compound, symmetry, system, method, result
HfMoTe2SeS, P-3m1, temperature: 300, scattering in proportion to the density of states in r2SCAN with spin-orbit coupling, "Seebeck coefficient α (no doping, 300 K, 1/τ ∝ DOS) -71 μV K⁻¹"
Hg2SeS, I-42d, "temperature: 300, bands: hse06", "Boltzmann transport with scattering in proportion to the density of states (r2SCAN's bands fitted to HSE06's, with spin-orbit coupling)", "Seebeck coefficient α (no doping, 300 K, 1/τ ∝ DOS) -51 μV K⁻¹"
NiHf2S4, Fd-3m, -, "Boltzmann transport with scattering in proportion to the density of states (r2SCAN's bands fitted to HSE06's, with spin-orbit coupling)", "Seebeck coefficient α (no doping, 300 K, 1/τ ∝ DOS) 12 μV K⁻¹; S (n-type, 10²⁰ cm⁻³, 300 K, τ ∝ 1/DOS) -87 μV K⁻¹; Seebeck coefficient α at 300 K for 10²⁰ cm⁻³ hole doping with relaxation time τ ∝ 1/DOS 95 μV K⁻¹"
HgCdTeSe, R3m, "temperature: 300, bands: hse06", "Boltzmann transport with scattering in proportion to the density of states (r2SCAN's bands fitted to HSE06's, with spin-orbit coupling)", "Seebeck coefficient α (no doping, 300 K, 1/τ ∝ DOS) -129 μV K⁻¹"
BiTe, P-3m1, -, "Boltzmann transport with scattering in proportion to the density of states (r2SCAN's bands fitted to HSE06's, with spin-orbit coupling)", "Seebeck coefficient α (no doping, 300 K, 1/τ ∝ DOS) 20 μV K⁻¹; S (n-type, 10²⁰ cm⁻³, 300 K, τ ∝ 1/DOS) -36 μV K⁻¹; Seebeck coefficient α at 300 K for 10²⁰ cm⁻³ hole doping with relaxation time τ ∝ 1/DOS 8 μV K⁻¹"
BaAg2GeTe4, I222, -, "Boltzmann transport with scattering in proportion to the density of states (r2SCAN's bands fitted to HSE06's, with spin-orbit coupling)", "Seebeck coefficient α (no doping, 300 K, 1/τ ∝ DOS) 124 μV K⁻¹; S (n-type, 10²⁰ cm⁻³, 300 K, τ ∝ 1/DOS) -81 μV K⁻¹; Seebeck coefficient α at 300 K for 10²⁰ cm⁻³ hole doping with relaxation time τ ∝ 1/DOS 45 μV K⁻¹"
Hf2TeSe2S, P2/m, "temperature: 300, bands: hse06", "Boltzmann transport with scattering in proportion to the density of states (r2SCAN's bands fitted to HSE06's, with spin-orbit coupling)", "Seebeck coefficient α (no doping, 300 K, 1/τ ∝ DOS) 163 μV K⁻¹"
BiCuTe2, R3m, "temperature: 300, bands: hse06", "Boltzmann transport with scattering in proportion to the density of states (r2SCAN's bands fitted to HSE06's, with spin-orbit coupling)", "Seebeck coefficient α (no doping, 300 K, 1/τ ∝ DOS) -90 μV K⁻¹"
hafnium monosulfide, I41md, -, "Boltzmann transport with scattering in proportion to the density of states (r2SCAN's bands fitted to HSE06's, with spin-orbit coupling)", "Seebeck coefficient α (no doping, 300 K, 1/τ ∝ DOS) 271 μV K⁻¹; S (n-type, 10²⁰ cm⁻³, 300 K, τ ∝ 1/DOS) -72 μV K⁻¹; Seebeck coefficient α at 300 K for 10²⁰ cm⁻³ hole doping with relaxation time τ ∝ 1/DOS -5 μV K⁻¹"
La2ScCu3Sb4, I-42d, "temperature: 300, bands: hse06", "Boltzmann transport with scattering in proportion to the density of states (r2SCAN's bands fitted to HSE06's, with spin-orbit coupling)", "Seebeck coefficient α (no doping, 300 K, 1/τ ∝ DOS) -240 μV K⁻¹"
cadmium polonide, F-43m, -, "Boltzmann transport with scattering in proportion to the density of states (r2SCAN's bands fitted to HSE06's, with spin-orbit coupling)", "Seebeck coefficient α (no doping, 300 K, 1/τ ∝ DOS) -91 μV K⁻¹; Seebeck coefficient α at 300 K for 10²⁰ cm⁻³ hole doping with relaxation time τ ∝ 1/DOS 45 μV K⁻¹"
Sn3Ge, Pmn21, "temperature: 300, bands: hse06", "Boltzmann transport with scattering in proportion to the density of states (r2SCAN's bands fitted to HSE06's, with spin-orbit coupling)", "Seebeck coefficient α (no doping, 300 K, 1/τ ∝ DOS) -74 μV K⁻¹"
ZrMoTe2S2, P-3m1, "temperature: 300, bands: hse06", "Boltzmann transport with scattering in proportion to the density of states (r2SCAN's bands fitted to HSE06's, with spin-orbit coupling)", "Seebeck coefficient α (no doping, 300 K, 1/τ ∝ DOS) -51 μV K⁻¹"
Ra3PbO, P63/mmc, "temperature: 300, bands: hse06", "Boltzmann transport with scattering in proportion to the density of states (r2SCAN's bands fitted to HSE06's, with spin-orbit coupling)", "Seebeck coefficient α (no doping, 300 K, 1/τ ∝ DOS) -162 μV K⁻¹"
SbS, P-3m1, temperature: 300, scattering in proportion to the density of states in r2SCAN with spin-orbit coupling, "Seebeck coefficient α (no doping, 300 K, 1/τ ∝ DOS) -109 μV K⁻¹"